Calculated properties

Within r²SCAN, V4SnSiC2 (P-6m2, #187) is found to have an interband part of Im ε(ω) at a photon energy of 0.5 eV of 64, an interband part of Im ε(ω) at a photon energy of 0.75 eV of 52, an interband part of Im ε(ω) at a photon energy of 1 eV of 39, an interband part of Im ε(ω) at a photon energy of 1.25 eV of 33, an interband part of Im ε(ω) at a photon energy of 1.5 eV of 24 and an interband part of Im ε(ω) at a photon energy of 2 eV of 19. Within r²SCAN, Zr4Ru3Pd (Pmmm, #47) is found to have an interband part of Im ε(ω) at a photon energy of 3 eV of 16 and an interband part of Im ε(ω) at a photon energy of 5 eV of 13. Sr2Pd3ZnSb4 (P-4m2, #115) was studied in r²SCAN, where its interband part of Im ε(ω) at a photon energy of 0.5 eV equals 73, its interband part of Im ε(ω) at a photon energy of 0.75 eV equals 34, its interband part of Im ε(ω) at a photon energy of 1 eV equals 22, its interband part of Im ε(ω) at a photon energy of 1.25 eV equals 17, its interband part of Im ε(ω) at a photon energy of 1.5 eV equals 10 and its interband part of Im ε(ω) at a photon energy of 2 eV equals 7.2. Within r2SCAN+rVV10, Sr2Y2Bi2P (I4/mmm) is found to have an interband part of Im ε(ω) at a photon energy of 0.5 eV of 11, an interband part of Im ε(ω) at a photon energy of 0.75 eV of 6.9, an interband part of Im ε(ω) at a photon energy of 1 eV of 5.4, an interband part of Im ε(ω) at a photon energy of 1.25 eV of 4.3, an interband part of Im ε(ω) at a photon energy of 1.5 eV of 6.0 and an interband part of Im ε(ω) at a photon energy of 2 eV of 8.6. Ag3AuZn4 (I4/mmm, #139) was studied in r²SCAN, where its interband part of Im ε(ω) at a photon energy of 0.5 eV equals 40, its interband part of Im ε(ω) at a photon energy of 0.75 eV equals 10, its interband part of Im ε(ω) at a photon energy of 1 eV equals 4.3, its interband part of Im ε(ω) at a photon energy of 1.25 eV equals 2.3, its interband part of Im ε(ω) at a photon energy of 1.5 eV equals 1.6 and its interband part of Im ε(ω) at a photon energy of 2 eV equals 8.0. Rh3Te8 (R-3, #148) was studied in r2SCAN+rVV10, where its interband part of Im ε(ω) at a photon energy of 0.5 eV equals 5.2, its interband part of Im ε(ω) at a photon energy of 0.75 eV equals 5.5, its interband part of Im ε(ω) at a photon energy of 1 eV equals 14, its interband part of Im ε(ω) at a photon energy of 1.25 eV equals 20, its interband part of Im ε(ω) at a photon energy of 1.5 eV equals 22 and its interband part of Im ε(ω) at a photon energy of 2 eV equals 22. Within r²SCAN, Zr3Bi2Te (Cmcm, #63) is found to have an interband part of Im ε(ω) at a photon energy of 0.5 eV of 23, an interband part of Im ε(ω) at a photon energy of 0.75 eV of 32, an interband part of Im ε(ω) at a photon energy of 1 eV of 31, an interband part of Im ε(ω) at a photon energy of 1.25 eV of 28, an interband part of Im ε(ω) at a photon energy of 1.5 eV of 26 and an interband part of Im ε(ω) at a photon energy of 2 eV of 22. Within r²SCAN, Y2Ru2In3 (C2/m, #12) is found to have an interband part of Im ε(ω) at a photon energy of 0.5 eV of 58, an interband part of Im ε(ω) at a photon energy of 0.75 eV of 43, an interband part of Im ε(ω) at a photon energy of 1 eV of 35, an interband part of Im ε(ω) at a photon energy of 1.25 eV of 27, an interband part of Im ε(ω) at a photon energy of 1.5 eV of 21 and an interband part of Im ε(ω) at a photon energy of 2 eV of 15. Within r²SCAN, TiNb12In3 (Pmmm, #47) is found to have an interband part of Im ε(ω) at a photon energy of 3 eV of 18 and an interband part of Im ε(ω) at a photon energy of 5 eV of 11. Within r²SCAN, Mg4Pd2In3 (C2/m, #12) is found to have an interband part of Im ε(ω) at a photon energy of 3 eV of 11 and an interband part of Im ε(ω) at a photon energy of 5 eV of 3.7. Hf3MoAl8 (R3m, #160) was studied in r²SCAN, where its interband part of Im ε(ω) at a photon energy of 0.5 eV equals 85, its interband part of Im ε(ω) at a photon energy of 0.75 eV equals 42, its interband part of Im ε(ω) at a photon energy of 1 eV equals 34, its interband part of Im ε(ω) at a photon energy of 1.25 eV equals 29, its interband part of Im ε(ω) at a photon energy of 1.5 eV equals 24 and its interband part of Im ε(ω) at a photon energy of 2 eV equals 27. ErZnGa (P63/mmc, #194) was studied in r²SCAN, where its interband part of Im ε(ω) at a photon energy of 3 eV equals 11 and its interband part of Im ε(ω) at a photon energy of 5 eV equals 10. SrAu5Al3 (Cmcm, #63) was studied in r²SCAN, where its interband part of Im ε(ω) at a photon energy of 0.5 eV equals 80, its interband part of Im ε(ω) at a photon energy of 0.75 eV equals 54, its interband part of Im ε(ω) at a photon energy of 1 eV equals 41, its interband part of Im ε(ω) at a photon energy of 1.25 eV equals 35, its interband part of Im ε(ω) at a photon energy of 1.5 eV equals 33 and its interband part of Im ε(ω) at a photon energy of 2 eV equals 19. Ag6Ga (R-3m) was studied in r²SCAN, where its interband part of Im ε(ω) at a photon energy of 3 eV equals 5.5 and its interband part of Im ε(ω) at a photon energy of 5 eV equals 3.7. SrNiSb (P63/mmc, #194) was studied in r2SCAN+rVV10, where its interband part of Im ε(ω) at a photon energy of 3 eV equals 3.8 and its interband part of Im ε(ω) at a photon energy of 5 eV equals 4.5. ordered W0.5Mo0.5Ni (Pm, #6) was studied in r²SCAN, where its interband part of Im ε(ω) at a photon energy of 3 eV equals 25 and its interband part of Im ε(ω) at a photon energy of 5 eV equals 13. Within r²SCAN, Ca2IrPd3Ga4 (P-4m2, #115) is found to have an interband part of Im ε(ω) at a photon energy of 3 eV of 6.3 and an interband part of Im ε(ω) at a photon energy of 5 eV of 5.4. Within r²SCAN, CaSc2S3 (P-3m1, #164) is found to have an interband part of Im ε(ω) at a photon energy of 3 eV of 0.73 and an interband part of Im ε(ω) at a photon energy of 5 eV of 6.3. Within r²SCAN, InSe2 (Cmcm) is found to have an interband part of Im ε(ω) at a photon energy of 3 eV of 12 and an interband part of Im ε(ω) at a photon energy of 5 eV of 9.1. Within r²SCAN, ordered Hf0.5Ti0.5Ni (P21/m, #11) is found to have an interband part of Im ε(ω) at a photon energy of 0.5 eV of 55, an interband part of Im ε(ω) at a photon energy of 0.75 eV of 56, an interband part of Im ε(ω) at a photon energy of 1 eV of 43, an interband part of Im ε(ω) at a photon energy of 1.25 eV of 35, an interband part of Im ε(ω) at a photon energy of 1.5 eV of 27 and an interband part of Im ε(ω) at a photon energy of 2 eV of 21. Within r²SCAN, Y3Ag2Zn9 (Immm) is found to have an interband part of Im ε(ω) at a photon energy of 3 eV of 8.8 and an interband part of Im ε(ω) at a photon energy of 5 eV of 6.9. Sc2MgPt4Zn (R-3m) was studied in r²SCAN, where its interband part of Im ε(ω) at a photon energy of 3 eV equals 6.5 and its interband part of Im ε(ω) at a photon energy of 5 eV equals 9.1. Within r²SCAN, Ta7Mo (Pmmm, #47) is found to have an interband part of Im ε(ω) at a photon energy of 0.5 eV of 104, an interband part of Im ε(ω) at a photon energy of 0.75 eV of 58, an interband part of Im ε(ω) at a photon energy of 1 eV of 23, an interband part of Im ε(ω) at a photon energy of 1.25 eV of 13, an interband part of Im ε(ω) at a photon energy of 1.5 eV of 10 and an interband part of Im ε(ω) at a photon energy of 2 eV of 11. Within r²SCAN, ZrTi6Bi6 (P6/mmm) is found to have an interband part of Im ε(ω) at a photon energy of 3 eV of 16 and an interband part of Im ε(ω) at a photon energy of 5 eV of 13. Nb2Rh9Cu (P4/mmm) was studied in r²SCAN, where its interband part of Im ε(ω) at a photon energy of 3 eV equals 29 and its interband part of Im ε(ω) at a photon energy of 5 eV equals 7.3. Within r²SCAN, MgTiRh (P4/nmm, #129) is found to have an interband part of Im ε(ω) at a photon energy of 0.5 eV of 46, an interband part of Im ε(ω) at a photon energy of 0.75 eV of 44, an interband part of Im ε(ω) at a photon energy of 1 eV of 37, an interband part of Im ε(ω) at a photon energy of 1.25 eV of 31, an interband part of Im ε(ω) at a photon energy of 1.5 eV of 33 and an interband part of Im ε(ω) at a photon energy of 2 eV of 31. Within r²SCAN, Ag2ZnAl (Cm) is found to have an interband part of Im ε(ω) at a photon energy of 3 eV of 13 and an interband part of Im ε(ω) at a photon energy of 5 eV of 3.2. Sr2AuSn6 (Amm2) was studied in r²SCAN, where its interband part of Im ε(ω) at a photon energy of 3 eV equals 13 and its interband part of Im ε(ω) at a photon energy of 5 eV equals 5.5. Sr2ZnGe3 (Fmmm, #69) was studied in r²SCAN, where its interband part of Im ε(ω) at a photon energy of 0.5 eV equals 22, its interband part of Im ε(ω) at a photon energy of 0.75 eV equals 19, its interband part of Im ε(ω) at a photon energy of 1 eV equals 18, its interband part of Im ε(ω) at a photon energy of 1.25 eV equals 11, its interband part of Im ε(ω) at a photon energy of 1.5 eV equals 10 and its interband part of Im ε(ω) at a photon energy of 2 eV equals 9.4. LaNi2BiAs (P4/nmm, #129) was studied in r²SCAN, where its interband part of Im ε(ω) at a photon energy of 3 eV equals 9.8 and its interband part of Im ε(ω) at a photon energy of 5 eV equals 9.7. Within r²SCAN, Sc2Ni2Cu (P4/mbm, #127) is found to have an interband part of Im ε(ω) at a photon energy of 3 eV of 12 and an interband part of Im ε(ω) at a photon energy of 5 eV of 7.4. Ca5YMg6 (Immm, #71) was studied in r²SCAN, where its interband part of Im ε(ω) at a photon energy of 0.5 eV equals 44, its interband part of Im ε(ω) at a photon energy of 0.75 eV equals 20, its interband part of Im ε(ω) at a photon energy of 1 eV equals 16, its interband part of Im ε(ω) at a photon energy of 1.25 eV equals 12, its interband part of Im ε(ω) at a photon energy of 1.5 eV equals 9.4 and its interband part of Im ε(ω) at a photon energy of 2 eV equals 9.7.